Calculated properties

Compound	Case	Functional	Remark	Quadrupole coupling C_Q of ⁶⁷Zn [MHz]
a-InGaZnO4 cooled at a rate of 3 × 10¹² K/s	Zn atom (bonded to 4 O; 2.53 Å from the defect) at interstitial H (charge -1; as a hydroxyl; nearest metals Ga at 2.4 Å, Ga at 2.5 Å, Zn at 2.5 Å, Ga at 2.8 Å and In at 2.8 Å)	HSE06 on r²SCAN geometries	such values missed their lab check; a learned potential made the glass; the structure isn't a minimum in HSE06; metals trap two of the electrons, and in HSE06 such forms are almost never as stable as charge +1; includes a lasting rearrangement of the glass; the sign means little, as η is near 1	-24.5